Co3Mo (space group #187) was studied in r2SCAN meta-GGA, where its D(E) averaged from about 0.2 eV below to about 0.2 eV above E_F equals 0.980 states/eV per atom, its average electron speed at the Fermi level equals 3.227 10⁵ m/s, its spin polarisation of the electronic states near the Fermi level equals -45.76 % and its maximum spin magnetic moment on a single atom equals 1.953 μB. Ru5Ti3 (space group #65) was studied in DFT-LDA, where its D(E) averaged from about 0.2 eV below to about 0.2 eV above E_F equals 1.025 states/eV per atom. Within r2SCAN meta-GGA, IrB (space group Cmcm) (+3% biaxial strain in the (010) plane, other dimensions held) is found to have a D(E) averaged from about 0.2 eV below to about 0.2 eV above E_F of 0.113 states/eV per atom, a ΔE vs. the undeformed cell of 41.50 meV per atom and a mean biaxial stress (tension positive) of 18.03 GPa. Sn2Cu2AgAu2 (space group #12) (cell parameters taken from Au2AgCu2Ga2) was studied in DFT-LDA, where its D(E) averaged from about 0.2 eV below to about 0.2 eV above E_F equals 0.254 states/eV per atom. Within rSCAN, AlCrTiC (space group #164) is found to have a D(E) averaged from about 0.2 eV below to about 0.2 eV above E_F of 0.421 states/eV per atom. Within DFT (PBEsol), Ba5Ga (space group P4/mmm) is found to have a D(E) averaged from about 0.2 eV below to about 0.2 eV above E_F of 1.463 states/eV per atom, a G_Hill of 7.36 GPa, a VRH-averaged elastic modulus E of 18.07 GPa, an elastic stiffness constant C11 of 29.73 GPa, an elastic stiffness constant C12 of 3.08 GPa and an elastic stiffness constant C13 of 5.74 GPa. In2Mg (space group #139) (+4.5% axial strain in the [110] direction) was studied in DFT-LDA, where its D(E) averaged from about 0.2 eV below to about 0.2 eV above E_F equals 0.417 states/eV per atom, its average electron speed at the Fermi level equals 11.57 10⁵ m/s and its tension-positive uniaxial stress equals 0.946 GPa. Within MS-PBEl, SnCuAg (space group #139) is found to have a D(E) averaged from about 0.2 eV below to about 0.2 eV above E_F of 0.316 states/eV per atom. Ru3Ge (space group Fm-3m) was studied in r2SCAN meta-GGA, where its D(E) averaged from about 0.2 eV below to about 0.2 eV above E_F equals 0.945 states/eV per atom, its average electron speed at the Fermi level equals 2.627 10⁵ m/s, its spin polarisation of the electronic states near the Fermi level equals 25.62 % and its maximum spin magnetic moment on a single atom equals 1.737 μB. Al3In2N2Sb3 (space group Cm) was studied in optB88-vdW, where its D(E) averaged from about 0.2 eV below to about 0.2 eV above E_F equals 0.113 states/eV per atom. Within PBEsol+SOC, Ga4Ni5Mn (space group #123) (at 10 GPa) is found to have a D(E) averaged from about 0.2 eV below to about 0.2 eV above E_F of 0.514 states/eV per atom, a maximum spin magnetic moment on a single atom of 3.373 μB and a largest single-atom μ_orb (magnitude) of 0.020 μB. Co5Ge (space group #164) (at 5 GPa) was studied in HSE06 hybrid DFT, where its D(E) averaged from about 0.2 eV below to about 0.2 eV above E_F equals 0.404 states/eV per atom, its spin polarisation of the electronic states near the Fermi level equals -43.95 % and its maximum spin magnetic moment on a single atom equals 2.219 μB. Ca2La2Pd2CuAg (space group Cm) (at 0.5 GPa) was studied in rev-vdW-DF2, where its D(E) averaged from about 0.2 eV below to about 0.2 eV above E_F equals 0.685 states/eV per atom. Within DFT-LDA, La2Ir3CuGa4 (space group P-4m2) is found to have a D(E) averaged from about 0.2 eV below to about 0.2 eV above E_F of 0.715 states/eV per atom. SnCu5 (space group #65) (at 12 GPa) was studied in GAM, where its D(E) averaged from about 0.2 eV below to about 0.2 eV above E_F equals 0.268 states/eV per atom. Cu2GeAs2 (space group #122) (cell parameters taken from Cu2GeP2) was studied in r2SCAN meta-GGA, where its D(E) averaged from about 0.2 eV below to about 0.2 eV above E_F equals 0.039 states/eV per atom. Within DFT-LDA, gold (space group #225) (+2.4% axial strain in the [110] direction) is found to have a D(E) averaged from about 0.2 eV below to about 0.2 eV above E_F of 0.282 states/eV per atom and an average electron speed at the Fermi level of 13.48 10⁵ m/s. Within rev-vdW-DF2, MoSnSe3Te (space group #6) is found to have a D(E) averaged from about 0.2 eV below to about 0.2 eV above E_F of 0.550 states/eV per atom. ZnCu2Ag2 (space group #166) was studied in WC, where its D(E) averaged from about 0.2 eV below to about 0.2 eV above E_F equals 0.282 states/eV per atom. NiVHf2Si4 (space group #25) (cell parameters taken from Hf2TiNiSi4) was studied in DFT-LDA, where its D(E) averaged from about 0.2 eV below to about 0.2 eV above E_F equals 0.610 states/eV per atom. Within DFT (PBEsol), Co2AgCu2 (space group I4mm) is found to have a D(E) averaged from about 0.2 eV below to about 0.2 eV above E_F of 0.629 states/eV per atom, a spin polarisation of the electronic states near the Fermi level of -45.95 % and a maximum spin magnetic moment on a single atom of 1.588 μB. Cu3S2Se (space group #160) was studied in DFT-LDA, where its D(E) averaged from about 0.2 eV below to about 0.2 eV above E_F equals 0.718 states/eV per atom. Ga5RuU (space group #123) was studied in HSEsol (remark: not the ground state), where its D(E) averaged from about 0.2 eV below to about 0.2 eV above E_F equals 0.364 states/eV per atom, its spin polarisation of the electronic states near the Fermi level equals 5.34 % and its maximum spin magnetic moment on a single atom equals 2.008 μB. Within r2SCAN meta-GGA, Ag3In2 (space group P-3m1) is found to have a D(E) averaged from about 0.2 eV below to about 0.2 eV above E_F of 0.254 states/eV per atom. BiSm2O2 (space group #139) (cell parameters taken from La2BiO2) was studied in DFT (PBEsol), where its D(E) averaged from about 0.2 eV below to about 0.2 eV above E_F equals 3.538 states/eV per atom, its spin polarisation of the electronic states near the Fermi level equals 95.71 % and its maximum spin magnetic moment on a single atom equals 5.170 μB. Within TM, Sn2NbSe6 (space group #12) is found to have a D(E) averaged from about 0.2 eV below to about 0.2 eV above E_F of 0.227 states/eV per atom. Within MS0, IrCo7 (space group #139) is found to have a D(E) averaged from about 0.2 eV below to about 0.2 eV above E_F of 0.809 states/eV per atom, a spin polarisation of the electronic states near the Fermi level of -68.61 % and a maximum spin magnetic moment on a single atom of 1.984 μB. Within WC, ZnCdPb2Se4 (space group #47) is found to have a D(E) averaged from about 0.2 eV below to about 0.2 eV above E_F of 0.208 states/eV per atom. Cd3MgS3Se (space group #47) ((100) biaxial strain, ε = +1.5%) was studied in DFT-LDA, where its D(E) averaged from about 0.2 eV below to about 0.2 eV above E_F equals 0.089 states/eV per atom. TiMoSiC3 (space group #156) was studied in r2SCAN meta-GGA, where its D(E) averaged from about 0.2 eV below to about 0.2 eV above E_F equals 0.396 states/eV per atom. SnCuZr6 (space group #200) (+2% axial strain in the [111] direction) was studied in r2SCAN-L, where its D(E) averaged from about 0.2 eV below to about 0.2 eV above E_F equals 0.748 states/eV per atom. Ni5Fe4 (space group #87) (at 15 GPa) was studied in DFT (PBEsol), where its D(E) averaged from about 0.2 eV below to about 0.2 eV above E_F equals 1.056 states/eV per atom, its spin polarisation of the electronic states near the Fermi level equals -35.64 % and its maximum spin magnetic moment on a single atom equals 2.440 μB.